## breaking of the Ga-P bond in a cluster model of GaP, GaCl$_{2}$(H$_{2}$O)-PH$_{2}$, on reaction with HBr in the aqueous phase, reactants plus 3 explicit H2O, preformed etchant complex conc. 1 M, incoming group attaches to the metal first
r2SCAN-D4/SMD//B3LYP-D4 results
remark: this method missed its lab check; includes the metal's uptake of water; the metal may hold too few waters
Gibbs energy of the first intermediate relative to the separated reactants (with the bond whole and no new group other than water on the metal, 25 °C): -4.2 kJ/mol

## aqueous cleavage of the Si-O bond of Si(OSiH3)2(CH3)-OSiH3 (a cluster model of a low-k organosilicate) by water (helped by F⁻), with 3 extra explicit water molecules and 1 M etchant, via an associative route
r2SCAN-D4/SMD//B3LYP-D4 results
remark: this method missed its lab check
Gibbs energy of the first intermediate relative to the separated reactants (adduct, 25 °C): 60.0 kJ/mol
Gibbs energy of the second transition state relative to the separated reactants (2 H transfers, 25 °C): 80.7 kJ/mol
Gibbs energy of the second intermediate relative to the separated reactants (adduct, 25 °C): 73.7 kJ/mol
Gibbs energy of the third transition state relative to the separated reactants (Si-O breaks and H transfer, 25 °C): 75.5 kJ/mol

## breaking of the Si-Ge bond in a cluster model of SiGe, SiF$_{3}$-Ge(GeH$_{3}$)$_{3}$, on reaction with OH⁻ in the aqueous phase, with 3 extra explicit water molecules and 1 M etchant, via an associative route
r2SCAN-D4/SMD//B3LYP-D4 results
remark: this method missed its lab check
Gibbs energy of the first intermediate relative to the separated reactants (adduct, 25 °C): -65.2 kJ/mol
Gibbs energy of the second transition state relative to the separated reactants (Si-Ge breaks, 25 °C): -46.7 kJ/mol
Gibbs energy of the second intermediate relative to the separated reactants (with the bond broken and a new group on the center, 25 °C): -56.2 kJ/mol
Gibbs energy of the third transition state relative to the separated reactants (Si-O forms, 25 °C): -49.8 kJ/mol
Gibbs energy of the third intermediate relative to the separated reactants (with the bond broken and a new group on the center, 25 °C): -63.5 kJ/mol
Gibbs energy of the fourth transition state relative to the separated reactants (H transfer, 25 °C): -59.0 kJ/mol

## breaking of the Si-O bond in a cluster model of SiO$_{2}$, Si(OSiH$_{3}$)(OH)F-OSiH$_{3}$, on reaction with H$_{3}$PO$_{4}$ in the aqueous phase, with 3 extra explicit water molecules and 1 M etchant, via an associative route
LC-ωPBE-D3(BJ)/SMD//B3LYP-D4 results
remark: this method missed its lab check; a structure keeps a stray imaginary mode
Gibbs energy of the first intermediate relative to the separated reactants (adduct, 25 °C): 28.3 kJ/mol

## breaking of the Ge-O bond in a cluster model of GeO, Ge(OH)-OGeOH, on reaction with HCl in the aqueous phase, associative route in 1 M pre-associated etchant with 3 extra explicit solvent waters
ωB97M-V/SMD//B3LYP-D4 results
remark: this method missed its lab check
Gibbs energy of the first intermediate relative to the separated reactants (adduct, 25 °C): -30.3 kJ/mol
Gibbs energy of the second transition state relative to the separated reactants (H transfer, 25 °C): -8.0 kJ/mol
Gibbs energy of the second intermediate relative to the separated reactants (adduct, 25 °C): -14.8 kJ/mol
Gibbs energy of the third transition state relative to the separated reactants (H transfer, 25 °C): -8.7 kJ/mol
Gibbs energy of the third intermediate relative to the separated reactants (adduct, 25 °C): -23.7 kJ/mol
Gibbs energy of the fourth transition state relative to the separated reactants (Ge-Cl forms and Ge-O breaks, 25 °C): -8.2 kJ/mol

## rupture of the Hf–N bond of Hf(OH)$_{3}$-NHHf(OH)$_{3}$ (a molecular model of the oxidised surface of hafnium nitride) by the HF$_{2}$⁻ anion in water, pathway with the entering group first bound to the metal, at 1 M etchant with 3 more explicit waters
ωB97M-V/C-PCM//B3LYP-D4 results
remark: this method missed its lab check; includes the metal's uptake of water; the metal may hold too few waters; forms with a further bridge, which can be much lower, were left out
Gibbs energy of the first intermediate relative to the separated reactants (with the bond whole and a new group other than water on the metal, 25 °C): -246.1 kJ/mol
Gibbs energy of the second transition state relative to the separated reactants (Hf-F forms, 25 °C): -217.4 kJ/mol
Gibbs energy of the second intermediate relative to the separated reactants (with the bond whole and a new group other than water on the metal, 25 °C): -296.3 kJ/mol
Gibbs energy of the product complex relative to the separated reactants (25 °C): -356.4 kJ/mol